Calculated properties

According to r²SCAN+rVV10 on rescaled PBEsol geometries, cleavage along a (100) plane doped with Sb at Fe sites in cubic Fe in #229 (Γ_Sb = 3.22 nm⁻² (1 per 4 primitive 2D cells), cell charge q = 0, cleaved between atomic planes spaced by 1.39 Å) (remark: not checked against measurements) has a peak traction (in rigid separation, estimated at PBEsol's peak opening) of 28.2 GPa.